Calculated properties

lithium scandium telluride (LiScTe2) (#156), (10-13) surface plane
functional: r²SCAN
specific surface energy: 0.36 J/m2

SbAs7O20 (#1), (012) surface plane
functional: r2SCAN+rVV10
remark: may be polar
specific surface energy: 1.37 J/m2

La2Y3TaWO12 (#5), (11-1) surface plane
functional: r²SCAN
remark: may be polar
specific surface energy: 1.21 J/m2

neodymium copper oxide (NdCuO3) (#167), (11-20) surface plane
functional: r²SCAN
specific surface energy: 1.30 J/m2